Calculated properties

aqueous cleavage of the Sn-O bond of Sn(OH)3-OZn(OH)(H2O)2 (a cluster model of an oxide of In, Ga, Zn or Sn, such as IGZO or ITO) by HF with H3O⁺, 3 extra explicit H2O, [preassociated etchant] = 1 M, via initial coordination of the entering group to the metal by LC-ωPBE-D3(BJ)/SMD//B3LYP-D4 (remark: this method missed its lab check; the metal has fewer neighbors than in many solids, so may react far more easily than its film; the metal may hold too few waters; ωB97M-V's barriers on metals are below measured ones; forms with a further bridge, which can be much lower, were left out) => log10 of the Eyring rate per bond in s⁻¹ (25 °C, 1 mol/L of preassociated etchant) 6.8
F⁻ attack on a Sc(OH)F(H2O)-NHSc(OH)2(H2O) cluster representing ScN with Sc–N bond rupture in aqueous medium, 3 additional explicit water molecules, 1 M etchant, pathway in which the metal first binds the incoming group by LC-ωPBE-D3(BJ)/SMD//B3LYP-D4 (remark: this method missed its lab check; the change with temperature is unreliable; the metal has fewer neighbors than in many solids, so may react far more easily than its film; the metal may hold too few waters; ωB97M-V's barriers on metals are below measured ones; forms with a further bridge, which can be much lower, were left out) => log10 of the Eyring rate per bond in s⁻¹ (80 °C, 1 mol/L of etchant) 5.7
the aqueous cleavage of the Ge-N bond of Ge(OH)3-NHGeH3 (a cluster model of germanium oxynitride) by H2O2 (keeping its O-O bond), 3 further explicit waters, etchant at 1 mol/L, associative path by LC-ωPBE-D3(BJ)/SMD//B3LYP-D4 (remark: this method missed its lab check; the change with temperature is unreliable) => log10 of the Eyring rate per bond in s⁻¹ (80 °C, 1 mol/L of etchant) 3.1
Al–N bond cleavage in Al(NH2)2(NH3)-NHAl(NH2)2(NH3) (a cluster model of AlN) by HF2⁻ in aqueous solution, 3 additional explicit water molecules, 1 M etchant, pathway in which the metal first binds the incoming group by ωB97M-V/C-PCM//B3LYP-D4 (remark: this method missed its lab check; the change with temperature is unreliable; the metal has fewer neighbors than in many solids, so may react far more easily than its film; the metal may hold too few waters; ωB97M-V's barriers on metals are below measured ones; forms with a further bridge, which can be much lower, were left out) => log10 of the Eyring rate per bond in s⁻¹ (80 °C, 1 mol/L of etchant) 6.2
the aqueous cleavage of the Si-Si bond of Si(OH)2-Si on an edge of a ten-atom cage cut from silicon and capped with H, as on a (100) face (a cluster model of silicon) by water (helped by H3PO4), 3 further explicit waters, etchant at 1 mol/L, associative path by ωB97M-V/C-PCM//B3LYP-D4 (remark: this method missed its lab check; the change with temperature is unreliable) => log10 of the Eyring rate per bond in s⁻¹ (80 °C, 1 mol/L of etchant) -2.7, log10 of the Eyring rate per bond in s⁻¹ (160 °C, 1 mol/L of etchant) -2.0
aqueous cleavage of the Sn-O bond of Sn(OH)3-OIn(OH)2(H2O) (a cluster model of an oxide of In, Ga, Zn or Sn, such as IGZO or ITO) by oxalic acid, 3 additional explicit water molecules, 1 M etchant, pathway in which the metal first binds the incoming group by ωB97M-V/SMD//B3LYP-D4 (remark: this method missed its lab check; the metal has fewer neighbors than in many solids, so may react far more easily than its film; the metal may hold too few waters; ωB97M-V's barriers on metals are below measured ones; forms with a further bridge, which can be much lower, were left out) => log10 of the Eyring rate per bond in s⁻¹ (25 °C, 1 mol/L of etchant) 0.6
the aqueous cleavage of the P-O bond of PO(OH)2-OPO(OH)2 (a cluster model of phosphosilicate glass) by HF2⁻, 3 further explicit waters, etchant at 1 mol/L, associative path by ωB97M-V/SMD//B3LYP-D4 (remark: this method missed its lab check) => log10 of the Eyring rate per bond in s⁻¹ (25 °C, 1 mol/L of etchant) -2.7
aqueous oxidation of the Ge-Ge bond of Ge(OGeH3)2(GeH3)-GeH3 (a cluster model of germanium under its native oxide) by peracetic acid, stepwise oxidation mechanism, 3 additional explicit waters, etchant concentration 1 mol/L by LC-ωPBE-D3(BJ)/SMD//B3LYP-D4 (remark: this method missed its lab check; the change with temperature is unreliable; ωB97M-V's barriers for Ge and SiGe are far above those from measured etch rates) => log10 of the Eyring rate per bond in s⁻¹ (80 °C, 1 mol/L of etchant) -6.7
aqueous cleavage of the Si-Ge bond of SiH-Ge at a corner of a ten-atom cage cut from silicon and capped with H, as on a (111) face, with Si elsewhere (a cluster model of SiGe) by HF2⁻, 3 additional explicit H₂O, etchant at 1 mol L⁻¹, associative reaction path by ωB97M-V/C-PCM//B3LYP-D4 (remark: this method missed its lab check; the change with temperature is unreliable; rough, as its top isn't a saddle; ωB97M-V's barriers for Ge and SiGe are far above those from measured etch rates) => log10 of the Eyring rate per bond in s⁻¹ (80 °C, 1 mol/L of etchant) -2.0
the aqueous cleavage of the Sn-O bond of Sn(OH)3-OIn(OH)2(H2O) (a cluster model of an oxide of In, Ga, Zn or Sn, such as IGZO or ITO) by H2O2 (keeping its O-O bond), 3 further explicit waters, etchant at 1 mol/L, a path on which the metal first binds the new group by ωB97M-V/C-PCM//B3LYP-D4 (remark: this method missed its lab check; the change with temperature is unreliable; the metal has fewer neighbors than in many solids, so may react far more easily than its film; the metal may hold too few waters; ωB97M-V's barriers on metals are below measured ones; forms with a further bridge, which can be much lower, were left out) => log10 of the Eyring rate per bond in s⁻¹ (80 °C, 1 mol/L of etchant) 4.7
aqueous cleavage of the Sn-O bond of Sn(CH3)(OH)2-OSn(OH)2CH3 (a cluster model of a tin-oxo resist) by water (helped by NH3), 3 more waters included explicitly, 1 mol dm⁻³ etchant, proceeds by hydrolysis by ωB97M-V/C-PCM//B3LYP-D4 (remark: this method missed its lab check; the change with temperature is unreliable; the metal has fewer neighbors than in many solids, so may react far more easily than its film; the metal may hold too few waters; ωB97M-V's barriers on metals are below measured ones; forms with a further bridge, which can be much lower, were left out) => log10 of the Eyring rate per bond in s⁻¹ (80 °C, 1 mol/L of etchant) 8.1
HF-mediated Ge-F bond rupture of Ge(OH)3-F with H3O⁺, in water, microsolvated by 3 additional H2O, c(preassociated etchant) = 1 mol/L, associative path by LC-ωPBE-D3(BJ)/SMD//B3LYP-D4 (remark: this method missed its lab check; the change with temperature is unreliable) => log10 of the Eyring rate per bond in s⁻¹ (80 °C, 1 mol/L of preassociated etchant) 5.2
aqueous-phase rupture of the Sn–O linkage by HBr in a tin-oxo photoresist modeled as the cluster Sn(CH3)(OH)2-OSn(OH)2CH3, 3 extra explicit H2O, [preassociated etchant] = 1 M, via initial coordination of the entering group to the metal by LC-ωPBE-D3(BJ)/SMD//B3LYP-D4 (remark: this method missed its lab check; the change with temperature is unreliable; the metal has fewer neighbors than in many solids, so may react far more easily than its film; the metal may hold too few waters; ωB97M-V's barriers on metals are below measured ones; forms with a further bridge, which can be much lower, were left out) => log10 of the Eyring rate per bond in s⁻¹ (80 °C, 1 mol/L of preassociated etchant) 9.5
aqueous cleavage of the Ge-Ge bond of Ge(GeH3)3-GeH3 (a cluster model of germanium) by F⁻ with NH4⁺, direct mechanism with no adduct intermediate, 3 additional explicit waters, preformed etchant complex at 1 mol/L by PBE0-D3(BJ)/SMD//B3LYP-D4 (remark: this method missed its lab check; the change with temperature is unreliable; ωB97M-V's barriers for Ge and SiGe are far above those from measured etch rates) => log10 of the Eyring rate per bond in s⁻¹ (80 °C, 1 mol/L of preassociated etchant) -13.8
GeH2F-SiH3 + H2O2 reaction in water (Ge–Si bond oxidation, cluster model of SiGe), stepwise oxidation mechanism, 3 additional explicit waters, etchant concentration 1 mol/L by PBE0-D3(BJ)/SMD//B3LYP-D4 (remark: this method missed its lab check; the change with temperature is unreliable; ωB97M-V's barriers for Ge and SiGe are far above those from measured etch rates) => log10 of the Eyring rate per bond in s⁻¹ (80 °C, 1 mol/L of etchant) -3.4
the aqueous cleavage of the Si-Sb bond of Si(OH)3-SbH2 (a cluster model of antimony-doped silicon) by HF, 3 further explicit waters, etchant at 1 mol/L, associative path by r²SCAN-D4/SMD//B3LYP-D4 (remark: this method missed its lab check; the change with temperature is unreliable) => log10 of the Eyring rate per bond in s⁻¹ (80 °C, 1 mol/L of etchant) 4.3
aqueous-phase rupture of the Ge–N linkage in GeF3-NHGe(OH)3, a molecular model of surface-oxidised germanium nitride, by H2O2 whose O–O bond stays unbroken, 3 additional explicit H₂O, etchant at 1 mol L⁻¹, associative reaction path by PBE0-D3(BJ)/SMD//B3LYP-D4 (remark: this method missed its lab check; the change with temperature is unreliable; rough, as its top isn't a saddle) => log10 of the Eyring rate per bond in s⁻¹ (80 °C, 1 mol/L of etchant) 5.3
the aqueous cleavage of the Si-O bond of SiF3-OSiH3 (a cluster model of SiO2) by water, 1 further explicit water, in pure water, associative path by ωB97M-V/C-PCM//B3LYP-D4 (remark: this method missed its lab check; the change with temperature is unreliable) => log10 of the Eyring rate per bond in s⁻¹ (80 °C, in pure water) 2.3, log10 of the Eyring rate per bond in s⁻¹ (160 °C, in pure water) 2.8
reaction of H3PO4 with Si(OH)F2–OSiH3 (model compound for SiO2) that cleaves the Si–O linkage in aqueous solution, 4 additional explicit H₂O, etchant at 1 mol L⁻¹, associative reaction path by r²SCAN-D4/SMD//B3LYP-D4 (remark: this method missed its lab check; the change with temperature is unreliable) => log10 of the Eyring rate per bond in s⁻¹ (80 °C, 1 mol/L of etchant) 4.7, log10 of the Eyring rate per bond in s⁻¹ (160 °C, 1 mol/L of etchant) 4.4
reaction of HF with InF2(H2O)–NHIn(OH)2(H2O) (model compound for InN) that cleaves the In–N linkage in aqueous solution, 3 additional explicit water molecules, 1 M etchant, pathway in which the metal first binds the incoming group by LC-ωPBE-D3(BJ)/SMD//B3LYP-D4 (remark: this method missed its lab check; the change with temperature is unreliable; the metal has fewer neighbors than in many solids, so may react far more easily than its film; the metal may hold too few waters; ωB97M-V's barriers on metals are below measured ones; forms with a further bridge, which can be much lower, were left out) => log10 of the Eyring rate per bond in s⁻¹ (80 °C, 1 mol/L of etchant) 1.1
the aqueous cleavage of the B-O bond of B(OH)2-OSi(OH)3 (a cluster model of borosilicate glass) by F⁻, 1 further explicit water, etchant at 1 mol/L, associative path by LC-ωPBE-D3(BJ)/SMD//B3LYP-D4 (remark: this method missed its lab check; the change with temperature is unreliable; with so few waters the barrier may be far off) => log10 of the Eyring rate per bond in s⁻¹ (80 °C, 1 mol/L of etchant) 0.4
aqueous-phase reaction of F⁻/NH4⁺ with the low-k OSG model cluster Si(CH3)(OH)2–OSi(OH)3 that breaks the Si–O bond, microsolvated by 3 additional H2O, c(preassociated etchant) = 1 mol/L, associative path by r²SCAN-D4/SMD//B3LYP-D4 (remark: this method missed its lab check; the change with temperature is unreliable) => log10 of the Eyring rate per bond in s⁻¹ (80 °C, 1 mol/L of preassociated etchant) 3.5
ClO⁻-mediated Ge–Ge bond oxidation of the Ge model cluster Ge(OH)3–GeH3 in water, 3 extra explicit waters, c(etchant) = 1 mol/L, oxidation in one step by PBE0-D3(BJ)/SMD//B3LYP-D4 (remark: this method missed its lab check; the change with temperature is unreliable; only the oxidant's O transfer was searched, and its Cl transfer may be much faster; ωB97M-V's barriers for Ge and SiGe are far above those from measured etch rates) => log10 of the Eyring rate per bond in s⁻¹ (80 °C, 1 mol/L of etchant) 1.1
Si-Si oxidation in the Si(SiH3)(OH)2-SiH3 silicon cluster model by Cl2(aq), 3 extra explicit waters, c(etchant) = 1 mol/L, oxidation in one step by DLPNO-CCSD(T)/CBS//B3LYP-D4 plus ωB97M-V/SMD solvation (remark: this method missed its lab check; the change with temperature is unreliable) => log10 of the Eyring rate per bond in s⁻¹ (80 °C, 1 mol/L of etchant) 0.9